r2SCAN, against HSE06's band edges gives copper on the indium site in ordered In0.25Al0.75P (space group P-43m, cubic) a donor level below the CBM of 2.20 eV, an acceptor level position above E_v of 0.83 eV, a deepest defect level measured from the nearest band edge of 1.06 eV, a photon energy ħω_max at the maximum of the defect emission band of 1.17 eV and a classical carrier capture barrier ΔE_b of 1.93 eV.
r²SCAN gives SmLu3 (space group P63/mmc, hexagonal) a G of 30 GPa and a Young's modulus E of 73 GPa.
HSEsol predicts that Ba2Sn3O8 (space group C2/m, monoclinic) has a cell volume per atom of 15.7 Å³ per atom.
the study of doping limits (r2SCAN, against HSE06's band edges) predicts that Cs2SnP2 (space group Ibam) has an n-type doping limit below the CBM of 0.19 eV and a p-type doping limit above the VBM of 0.04 eV.
RPBE gives Cu2ScO4 (space group C2/c) (compare: mixture) a RPBE band gap of 0.00 eV.
r²SCAN gives the (210) surface of Hf2Co2Zn (space group P4/mbm) a WF of 3.67 eV.
r²SCAN predicts that the (20-1) face of Sc5GeSe5 (space group C2/m, monoclinic) has a surface energy of 0.61 J m⁻².
r2SCAN+rVV10 gives a neutral lanthanum vacancy in NaLaSe2 (space group R-3m, rhombohedral) a change in net magnetic moment per vacancy of 1 Bohr magnetons.
r²SCAN gives CaCN2 (space group R-3m, rhombohedral) a G of 19 GPa and a Young's modulus E of 53 GPa.
r²SCAN gives the (111) face of full-Heusler Co2TiGa a surface energy of 2.67 J m⁻².
the study of adsorption in HSE06+D4 (starting from r2SCAN+rVV10's structures) gives the (010) face of ordered GeSe0.5S0.5 (space group Pmc21, orthorhombic) (remark: at this coverage) an E_ads(H) from HSE06+D4 of 1.15 eV.
HSE gives zinc-blende CdSe a theoretical minimum direct band gap of 1.47 eV, a theoretical E_g^SOC of 1.34 eV, a calculated density of 5.48 g cm⁻³ and an energy above the convex hull of competing phases of -432 meV atom⁻¹. When it is measured, the band gap is 1.7 eV (zincblende, 300 K) and the density is 5.655 g/cm³ (zincblende, 300 K).
RPBE gives the (10-11) face of AlB2-type MnB2 (space group P6/mmm, hexagonal) an E_ads(H) from RPBE of -0.27 eV.
r2SCAN+rVV10 gives Cs2SiF6 (space group Fm-3m, cubic) a formation enthalpy of -3.48 eV per atom. Measurements on it find a formation enthalpy of -2801 kJ/mol (298 K).
r²SCAN predicts that the (120) face of Zn5Al7 (space group Pmm2, orthorhombic) has a surface energy of 0.82 J m⁻².
the study of a defect (r2SCAN+rVV10, against HSE06's band edges) gives As on In's site in In7AlAs8 (space group F-43m) an E_f(defect) at E_F = (E_V + E_C)/2 for the most favorable chemical potentials of 1.04 eV.